With PBEsol on r2SCAN+rVV10 geometries, we obtain for perovskite-phase CaTiO₃ with Bi occupying 1 of the Ca sites and Sc occupying 1 of the Ti sites in 8 formula units (single SQS, zero stress, space group P1, pseudocubic axes with a ≤ b ≤ c) (remark: not checked against measurements) a mean Born effective charge Z*aa of Ca of 2.47 e, a mean Born charge of calcium in the b direction of 2.52 e, a mean calcium Born dynamical charge along c of 2.48 e, a mean Born effective charge Z*aa of Bi of 4.62 e, a mean Born charge of bismuth in the b direction of 4.35 e and a mean bismuth Born dynamical charge along c of 5.02 e.
Calculations on N_Ge-Sn_Ge in diamond-cubic Ge (at the measured lattice, charge -1, Cs symmetry, local vibrational mode: the 2nd highest of 2) with r2SCAN (remark: the structure may be metastable in r2SCAN) yield a harmonic frequency ω of 542 cm⁻¹, a vibrational wavenumber in the harmonic approximation using a cell with 64 sites and a single k point of 532 cm⁻¹ and a harmonic vibrational frequency with the defect's ¹⁴N replaced by ¹⁵N of 525 cm⁻¹.
With r2SCAN on HSE06 geometries, we obtain for a Tc_Si center in beta-Si₃N₄ (charge 0, spin 1/2, about Cs symmetry, nucleus: Si with 4 N at 1.71 to 1.75 Å, 3.01 Å from the atom with the most spin, mean of 2 alike) a spin density integrated over the atom's Voronoi cell of 0.003 electrons.
Calculations on the product complex for the gas-phase ligand-exchange reaction WH₃F₃ + SiH₄ → WH₄F₂ + SiH₃F (calculated as a singlet) with PW6B95-D3(BJ)//ωB97X-D3(BJ) (remark: not checked against measurements) yield a ΔH_298 with respect to the isolated reactants of -2.2 kJ/mol.
Calculations on an In atom (with a share of the trapped electrons; neighbours O at 2.08, 2.17 and 2.19 Å; nearest metal In at 2.93 Å; 2.66 Å from the defect) at interstitial H (charge -1; as a hydroxyl; nearest metals In at 2.6 Å, In at 2.6 Å, In at 2.7 Å, In at 2.8 Å and In at 3.1 Å) in amorphous In-Ga-Zn oxide (In:Ga:Zn = 10:1:1) with HSE06 ΔSCF on r2SCAN geometries (remark: not checked against measurements; a learned potential made the glass; it may ionize in a larger cell; metals trap two of the electrons, and in HSE06 such forms are almost never as stable as charge +1; without the cell's charged background, about 0.2 eV higher per unit of positive charge) yield a ΔBE(In 3d) relative to the In mean in the defect-free film of -0.15 eV.
With r2SCAN+rVV10, we obtain for a bilayer of GaSe-type Ga2SSe (S-Ga-Ga-Se from the bottom) on HfS2 sliding from AbC AccA to AbC BaaB stacking (sites lettered from the bottom, anions in capitals, strained to a common lattice) (remark: not checked against measurements; the shear stress is rough) a peak sliding shear stress from AbC AccA stacking of 327 MPa.
Calculations on a surface Zr atom (bonded to 6 O, and to Cl of the adsorbate; 1.5 Å below the adsorbate-free surface's top heavy atom) beside intact adsorbed SiH2Cl2 on hydroxylated monoclinic ZrO2(-111), with 4.5 bridging OH per nm² (coverage 0.75 per nm²) with HSE06 ΔSCF on r2SCAN+rVV10 geometries (remark: its lab check passed, but had no case like this; at best metastable, as a reacted form is lower; a bond of the surface opens; less sure for a transition metal in a compound) yield a Zr 3d5/2 CLS relative to the substrate component of 0.13 eV.
With rev-vdW-DF2, we obtain for the reaction TiCpCl3(g) + 3 SiH4(g) → TiSi2(s) + CpH(g) + SiCl2(g) + 5 H2(g) + HCl(g) (remark: this method missed its lab check, putting depositions too far uphill) an electronic contribution to the reaction energy of 2.58 eV, a thermodynamic driving force as ΔG of reaction at 200 °C, each gas at 1 bar of 0.12 eV, a thermodynamic driving force as ΔG of reaction at 300 °C, each gas at 1 bar of -0.35 eV and a thermodynamic driving force as ΔG of reaction at 400 °C, each gas at 1 bar of -0.83 eV.
Calculations on a surface Ti atom (bonded to 3 N, and to 2 F of the adsorbate; 1.0 Å above the adsorbate-free surface's top heavy atom) beside reacted F2 (split into 2 × F (on Ti)) on TiN(111) slab capped by a complete layer of NH in place of the next N plane (areal coverage of 1.08 per square nanometer) with r2SCAN on r2SCAN+rVV10 geometries (remark: an idealized termination; other products may be lower) yield an atoms-in-molecules (AIM) charge on Ti in the ground state of 2.24 e and a Bader charge on Ti in the core-hole state, including the charge of the hole of 1.91 e.
With rev-vdW-DF2//r2SCAN+rVV10, we obtain for the ligand transfer O* + CF4 → O-CF3* + F*, which hands F to a top In atom (originally bonded to 5 O) on bare bixbyite In2O3(111) (1.78 nm² cell) (remark: not checked against measurements) an adsorption energy of the reactant in the initial state, negative when bound of -0.21 eV.
Calculations on the reaction Ru(EtCp)2* → Ru(cyclo[C(CH2CH3)CCHCHCH])(EtCp)* + H* on Ru(10-15) precovered with 5.9 NH per nm² (lateral cell area: 1.69 nm²) with harmonic transition-state theory on r2SCAN+rVV10//rev-vdW-DF2 (remark: the same calculation in rev-vdW-DF2 missed its lab check on clean surfaces' barriers; the layer rearranges into a higher form than its reference, and a lower one may exist; the search may have missed a lower arrangement of the layer; the barrier may be too low, as DFT didn't follow the whole path; may be too fast, as any rise to the separated fragments isn't counted) yield a log10 of the reactive uptake coefficient at 300 °C, excluding site blocking by the layer of 0.0.
Calculations on a Si_S center in ordered GeSe₀.₂₅S₀.₇₅ (P-1) (alloy with ordered site occupancy, 2i crystallographic site with 3 adjacent germanium atoms, 2.44 Å away on average) with HSE06 yield a Si–S nearest-neighbour bond length for charge +4 of 2.39 Å, a Si dopant offset from the lattice site at q = +4 of 2.06 Å, a Si–S nearest-neighbour bond length for charge +2 of 2.24 Å, a Si dopant offset from the lattice site at q = +2 of 0.93 Å, a Si–Se nearest-neighbour bond length for charge +1 of 2.43 Å and a Si dopant offset from the lattice site at q = +1 of 0.82 Å.